{"formula": "MoSi2-type Ti2Zn", "sg": "I4/mmm", "xc": "MS0", "electronic density of states near the Fermi level (within about 0.2 eV) [states/eV per atom]": 0.831, "⟨vF⟩ [10⁵ m/s]": 3.070}
{"formula": "barium vanadium oxide (BaVO2)", "sg": "R-3m", "xc": "LDA", "remark": "not the ground state", "electronic density of states near the Fermi level (within about 0.2 eV) [states/eV per atom]": 1.280, "⟨vF⟩ [10⁵ m/s]": 1.305, "spin polarization near the Fermi level [%]": 77.84, "highest spin moment of any atom [μB]": 1.573}